First-principles data

Within DFT-HSE06, silicon at the carbon position in W$_{2}$C (Pbcn) (1 in 8) is found to have a substitution energy of 3.83 eV. Ag substituting for Pt (next to 12 Pt) in Pt7Pd (Fm-3m) (1 in 28) was studied in DFT-r2SCAN, where its substitution energy equals 0.29 eV. Aluminum at the germanium position in MgPt$_{7}$Ge$_{2}$Bi$_{2}$ (Fmmm) (1 in 4) was studied in SG4 (remark: doubtful: it includes the strain energy of another functional's geometry), where its substitution energy equals 0.10 eV. Within r²SCAN+SOC, As substituting for S in a sheet of TaS2 (1 in 24) (remark: doubtful: it includes the strain energy of another functional's geometry) is found to have a substitution energy of 1.67 eV. Hafnium at the zirconium position in Ba$_{2}$ScZrO$_{6}$ (Fm-3m) (1 in 4) was studied in DFT-HSE06, where its substitution energy equals -0.19 eV. Within DFT-r2SCAN, Al substituting for Fe in MnFe (P-6m2) (1 in 18) is found to have a substitution energy of -0.72 eV. Within PET-OMAD-S (machine-learned potential), tantalum at the zirconium position in Zr$_{4}$Ru$_{7}$Si$_{6}$ (Im-3m) (1 in 8) is found to have a substitution energy of 1.12 eV. Al substituting for Ga (next to 2 As and 2 Sb) in Ga4AsSb3 (P-4m2) (1 in 16) was studied in DFT-HSE06 (remark: doubtful: it includes the strain energy of another functional's geometry), where its substitution energy equals -0.18 eV.